Calculations on Co9Ge (P21/m) with DFT (r2SCAN) yield an atomic volume of 11.0 Å^3/atom.
With DFT (r2SCAN), we obtain for Cu2FeS3 (Cc) a mass density of 4.34 g/cm³, a decomposition energy (negative if stable) of 18 meV per atom, an E_coh per atom of 3.99 eV atom⁻¹ and a density of states at the Fermi energy of 0.53 per eV per atom.
Calculations on the (101) surface of Ti2BeAl (P4/mmm) with DFT (r2SCAN) yield a workfunction of 4.35 eV.
With hybrid DFT (HSE06), we obtain for ZnAg₂SiO₄ (Pc, monoclinic) a calculated VBM–CBM gap of 2.23 eV.